First-principles data

GaP, H_{i} defect, total spin moment of 0 μB in the +1 charge state and 1 μB in the 0 charge state, with a metastable structure in the +1 charge state / DD-r2SCAN (remark: one charge is never the lowest (negative U)) / configuration-coordinate difference ΔQ between the q = +1 and q = 0 equilibrium geometries: 3.44 amu^½ Å / largest atomic displacement between the +1 and 0 charge states: 0.38 angstrom
β-Ga2O3 (space group C2/m), Hf on Ga's site next to a vacancy of Ga, on the Ga site with 4 O neighbours at a mean 1.84 Å and the Ga site with 4 O neighbours at a mean 1.84 Å, net spin 1 μB at charge -1 and 0 μB at charge -2, in a metastable form at charge -1 / HSE06 hybrid DFT (remark: it has rearranged away from the named sites; one charge is never the lowest (negative U)) / configuration-coordinate difference ΔQ between the q = -1 and q = -2 equilibrium geometries: 2.64 amu^½ Å / largest atomic displacement between the -1 and -2 charge states: 0.14 angstrom
monoclinic HfO2 (space group P21/c), Ba on Hf's site next to a vacancy of O, on the O site with 3 Hf neighbours at a mean 2.08 Å, net spin 1 μB at charge +1 and 0 μB at charge 0 / HISS (remark: one charge is never the lowest (negative U)) / configuration-coordinate difference ΔQ between the q = +1 and q = 0 equilibrium geometries: 3.01 amu^½ Å / largest atomic displacement between the +1 and 0 charge states: 0.29 angstrom
hexagonal BN, V_{B} defect, N↑ − N↓ equivalent to 2 μB at q = -1 and 1 μB at q = -2 / HISS / configuration-coordinate difference ΔQ between the q = -1 and q = -2 equilibrium geometries: 5.61 amu^½ Å / largest atomic displacement between the -1 and -2 charge states: 1.01 angstrom
InGaZnO4 (space group P2/m), Li on Zn's site next to Si on Ga's site, with its cations ordered, net spin 1 μB at charge +1 and 0 μB at charge 0 / DD-r2SCAN / configuration-coordinate difference ΔQ between the q = +1 and q = 0 equilibrium geometries: 4.27 amu^½ Å / largest atomic displacement between the +1 and 0 charge states: 0.34 angstrom
GaAs, W_{Ga} defect, N↑ − N↓ equivalent to 2 μB at q = +1 and 1 μB at q = 0 / HISS (remark: the spin is unsure) / configuration-coordinate difference ΔQ between the q = +1 and q = 0 equilibrium geometries: 1.08 amu^½ Å / largest atomic displacement between the +1 and 0 charge states: 0.04 angstrom
monoclinic ZrO2 (space group P21/c), N_{i} defect, total spin moment of 1 μB in the 0 charge state and 0 μB in the -1 charge state, with a metastable structure in the 0 charge state / HISS (remark: one charge is never the lowest (negative U)) / configuration-coordinate difference ΔQ between the q = 0 and q = -1 equilibrium geometries: 3.10 amu^½ Å / largest atomic displacement between the 0 and -1 charge states: 0.33 angstrom
HfZrO4 (space group Pc), C_{O} defect, O site, CN = 2 Hf + 2 Zr, ⟨d⟩ = 2.19 Å, M = 0 μB (q = +4) and 1 μB (q = +3), metastable geometry for q = +4 / DD-r2SCAN (remark: it has rearranged away from the named sites) / configuration-coordinate difference ΔQ between the q = +4 and q = +3 equilibrium geometries: 3.05 amu^½ Å / largest atomic displacement between the +4 and +3 charge states: 0.20 angstrom
C-type Y2O3, V_{Y} defect, Y site in a shell of 6 O, mean radius 2.28 Å, charge states -1 and -2 with net moments of 0 μB and 1 μB respectively, the -2 state being metastable / HISS (remark: one charge is never the lowest (negative U)) / configuration-coordinate difference ΔQ between the q = -1 and q = -2 equilibrium geometries: 6.68 amu^½ Å / largest atomic displacement between the -1 and -2 charge states: 1.02 angstrom
hexagonal La2O3 (space group P-3m1), Ti_{La} defect, total spin moment of 1 μB in the 0 charge state and 0 μB in the -1 charge state, with a metastable structure in the -1 charge state / DD-r2SCAN (remark: a lower electronic state was found) / configuration-coordinate difference ΔQ between the q = 0 and q = -1 equilibrium geometries: 2.86 amu^½ Å / largest atomic displacement between the 0 and -1 charge states: 0.15 angstrom
rutile (TiO2), Re_{Ti} defect, N↑ − N↓ equivalent to 3 μB at q = 0 and 4 μB at q = -1 / DD-r2SCAN (remark: the spin is unsure; depends on the cell's size) / configuration-coordinate difference ΔQ between the q = 0 and q = -1 equilibrium geometries: 1.76 amu^½ Å / largest atomic displacement between the 0 and -1 charge states: 0.08 angstrom
β-Si3N4, V_{N}-O_{N} complex, 3-fold Si-coordinated N site (mean distance 1.73 Å) and 3-fold Si-coordinated N site (mean distance 1.74 Å), total magnetic moment 0 μB for q = 0 and 1 μB for q = -1, metastable configuration for q = 0 / r2SCAN meta-GGA / configuration-coordinate difference ΔQ between the q = 0 and q = -1 equilibrium geometries: 2.88 amu^½ Å / largest atomic displacement between the 0 and -1 charge states: 0.45 angstrom
Ga vacancy near the interface between Al2O3 and Ga-terminated GaAs(001), 9.0 Å into the GaAs from interface 2, the lower cation-terminated (001) face of GaAs against Al2O3, at a site bonded to 4 As / HSE06 hybrid DFT (remark: one site in one model; the defect moves or rebonds away from this site; not converged with the cell's size; this method missed its lab check; includes rebonding) / configuration-coordinate difference ΔQ between the +1 and -2 charge states: 20.3 amu^½ Å
alpha-Al2O3, H_{i}-Ga_{Al} complex, N↑ − N↓ equivalent to 0 μB at q = -1 and 1 μB at q = -2 / HSE06 hybrid DFT / configuration-coordinate difference ΔQ between the q = -1 and q = -2 equilibrium geometries: 2.21 amu^½ Å / largest atomic displacement between the -1 and -2 charge states: 0.18 angstrom
rhombohedral perovskite LaAlO3, N_{O} defect, N↑ − N↓ equivalent to 2 μB at q = +1 and 1 μB at q = 0 / DD-r2SCAN (remark: one charge is never the lowest (negative U); the spin is unsure) / configuration-coordinate difference ΔQ between the q = +1 and q = 0 equilibrium geometries: 2.57 amu^½ Å / largest atomic displacement between the +1 and 0 charge states: 0.12 angstrom
substitutional carbon defect (C_Si) near the Al2O3-on-SiC interface (4H polytype, (0001) plane), interface 2: Al2O3 on C-face 4H-SiC(000-1), depth in SiC: 0.6 Å, nearest neighbors of site: 4 C / HSE06 hybrid DFT (remark: one site in one model; includes a wider rearrangement of the stack; this method missed its lab check; includes rebonding) / configuration-coordinate difference ΔQ between the +1 and -1 charge states: 21.2 amu^½ Å